Calculated properties

formula; space group; case; functional; remark; result
YZn4Ga2; Cmmm; -; DFT-PBEsol; -; average volume per atom 17 A^3/atom
MgBeSe2; Cm; (010) surface, slab thickness = 9.6 Å; hybrid DFT (HSE06); -; surface energy per unit area 0.4 J m-2
ZrTi3C2S2; P3m1; neutral vacant C site (VC) (next to 6 Ti), calculated in a cell of 32 atoms; DFT-PBEsol; -; density of states within about 0.4 eV of the Fermi energy 0.415 states/eV per atom
Pb2CdTe3; P-3m1; neutral Te vacancy (next to 3 Cd and 3 Pb), 24-atom cell, from the pure elements; DFT (r2SCAN); -; defect formation energy 2.2 eV
Ba3TcO6; C2/m; -; DFT-PBEsol; -; minimum optical phonon frequency ω_min at the Γ point (imaginary modes negative) 72.02 cm⁻¹
ZrTiSi4; P-1; -; DFT-PBEsol; -; average volume per atom 15 A^3/atom
BaSr3S4; Cmmm; -; DFT (r2SCAN); -; "unit cell dimension a 8.694 Å; b-axis length 12.29 Å; cell parameter along the c axis 4.341 Å"
YbOBr; P4/nmm; -; r2SCAN+D4; -; formation energy per atom -2.8 eV/atom
W3VS5Se3; P3m1; -; PBEsol+DMFT; -; "maximum long-time d-shell magnetic moment in the paramagnetic phase 0.514 Bohr magnetons; largest instantaneous d-shell moment m_inst 1.843 Bohr magnetons"
MgZrNb2O8; C2; neutral Mg-on-Nb antisite (site 1 of 2), 24-atom cell, from the pure elements; hybrid DFT (HSE06); doubtful: it includes the strain energy of another functional's geometry; defect formation energy 8.7 eV
BaCaAs2; P-6m2; (11-20) surface, 11.8 Å film; hybrid DFT (HSE06); -; E_vac − E_CBM 2.8 eV
Mo2Se3Te; -; sheet; MS-PBEl; doubtful; VBM depth below vacuum 5.4 eV